{"compound": "a 6-atom Bi cluster on Si(100)-(2×1), with one H on each dimer atom", "system": "lowest flat-lying form", "method": "r²SCAN+rVV10", "remark": "the flat form isn't level", "shortest intracluster Bi–Bi distance [Å]": 2.85, "minimum distance to surface H atoms [Å]": 3.15, "q_B(cluster) [e]": 0.13, "net Hirshfeld spin moment of the cluster [Bohr magnetons]": 0.2, "binding energy of the cluster to the surface, relative to the free cluster in the same frozen geometry (positive if bound) [eV]": 0.84}